Simulation summary

We ran DFT-r2SCAN on MgZnHgO3 (P2/m) (remark: doubtful: two programs disagree under PBEsol) and found that its minimum first-shell distance around Hg is 1.984 angstrom and its maximum first-shell Hg–neighbour separation r_max is 1.984 angstrom.

We ran DFT-r2SCAN on ZnHgO2 (C2/c) and found that its minimum first-shell distance around Hg is 2.011 angstrom and its maximum first-shell Hg–neighbour separation r_max is 2.011 angstrom.

When ordered HgBr1.5I0.5 (Cm, No. 8) is calculated with HSE06+D3, the minimum first-shell distance around Hg is 2.455 angstrom and the maximum first-shell Hg–neighbour separation r_max is 2.625 angstrom.

We ran DFT-HSE06 on ordered Mg0.5Hg0.5O (R-3m, No. 166) (at 4 GPa) (remark: doubtful: two programs disagree under PBEsol) and found that its minimum first-shell distance around Hg is 1.972 angstrom and its maximum first-shell Hg–neighbour separation r_max is 1.972 angstrom.

We ran HSE06+D3 on C2HgN2S2 (C2/m) and found that its minimum first-shell distance around Hg is 2.412 angstrom and its maximum first-shell Hg–neighbour separation r_max is 2.785 angstrom.

When ordered Hg0.5Zn0.5Se (Cm, No. 8) is calculated with DFT-r2SCAN, the minimum first-shell distance around Hg is 2.662 angstrom and the maximum first-shell Hg–neighbour separation r_max is 2.671 angstrom.